* c-Si, substitutional nickel (NiSi), charge +1, spin 1/2, about C3v symmetry, nucleus: Si with 4 Si at 2.35 to 2.36 Å, 5.87 Å from the atom with the most spin, mean of 3 alike: PBEsol on HSE06 geometries (remark: sensitive to the k-mesh; the isotropic part lacks core polarization) ²⁹Si a<sub>iso</sub> -12.8 MHz, axial component b of the ²⁹Si hyperfine tensor (A∥ = a + 2b) -3.79 MHz
* alpha-quartz O<sub>2</sub>Si, carbon–oxygen complex (C<sub>Si</sub>–O<sub>i</sub>), charge +1, spin 1/2, about C1 symmetry, nucleus: Si with 4 O at 1.59 to 1.71 Å, 2.44 Å from the atom with the most spin: PBEsol on HSE06 geometries (remark: the isotropic part lacks core polarization) ²⁹Si a<sub>iso</sub> 9.17 MHz, axial component b of the ²⁹Si hyperfine tensor (A∥ = a + 2b) -0.63 MHz
* 4H-CSi, iron substitutional on silicon (FeSi), 4H polytype, charge +2, spin 1, on the hexagonal site of Si, about C3v symmetry, nucleus: Si with 4 C at 1.87 to 1.93 Å, 3.11 Å from the atom with the most spin, mean of 3 alike: PBEsol on HSE06 geometries (remark: may be spin-contaminated; the isotropic part lacks core polarization) ²⁹Si a<sub>iso</sub> -3.01 MHz, axial component b of the ²⁹Si hyperfine tensor (A∥ = a + 2b) -1.56 MHz
* beta-Si3N4 in P63/m, C on Si's site next to a vacancy of N, charge 0, spin 1/2, on the N site with 3 Si at a mean 1.73 Å, about Cs symmetry, nucleus: Si with 4 N at 1.72 to 1.76 Å, 2.83 Å from the atom with the most spin, mean of 2 alike: PBEsol on HSE06 geometries (remark: the isotropic part lacks core polarization) ²⁹Si a<sub>iso</sub> -49.1 MHz, axial component b of the ²⁹Si hyperfine tensor (A∥ = a + 2b) -2.34 MHz